DFT results

r2SCAN meta-GGA run on InTeS (Cmcm), (001) surface, 14.2 Å film finished: density of states N(E) averaged over approximately E_F ± 0.2 eV = 0.265 states/eV per atom
optB88-vdW run on CaMg2AsSb (P3m1) finished: theoretical largest eigenvalue gap in the neighborhood of the Fermi level = 1.058 eV, theoretical occupied-unoccupied gap = 1.058 eV
DFT (PBEsol) run on Ba3Nb4O12 (Im-3m), potassium substituting for barium, substitution level 1/6 finished: density of states N(E) averaged over approximately E_F ± 0.4 eV = 0.155 states/eV per atom
HSE06 hybrid DFT run on AuRhGeSe4 (Imma) finished: density = 7.614 g/cm3, ⟨d_NN⟩ = 2.499 angstrom, lattice parameter a = 7.549 angstrom, unit-cell parameter b = 7.599 angstrom, unit-cell edge length c = 10.47 angstrom, mean bond length at the Se site for 4-fold coordination = 2.531 angstrom
HSE06 hybrid DFT run on BC5Mo2Si2Ta2 (Cm), small pair separation finished: density of states N(E) averaged over approximately E_F ± 0.4 eV = 0.348 states/eV per atom
DFT (PBEsol) run on AgAsO4Zn (I-4) finished: enthalpy of formation = -1.1 eV per atom
TM run on At4Ta (C2/m), iodine substituting for astatine (site 3 of 3), substitution level 1/24 (remark: doubtful: it includes the strain energy of another functional's geometry) finished: energy of substitution = -0.3 eV
DFT-LDA run on CaGe2P2 (R-3m), sheet, 2 layers finished: cleavage energy E_cl = 0.9 J/m2
r2SCAN meta-GGA run on Fe3MgO5 (Cmcm) (remark: not the ground state) finished: average volume per atom = 10 A^3/atom
DFT (PBEsol) run on Ag7Pd2 (P-62m), lithium substituting for silver (13-fold site), substitution level 1/21 finished: density of states N(E) averaged over approximately E_F ± 0.4 eV = 0.311 states/eV per atom
HSE06+D3(BJ) run on Sb2AsS2 (C2/m), Ta substituting for Sb (5-fold site), 1 in 12 finished: theoretical occupied-unoccupied gap = 0.000 eV
r2SCAN meta-GGA run on AuTa(110) surface (P4/mmm), t_film = 12.2 Å finished: γ_surf = 2.1 J/m2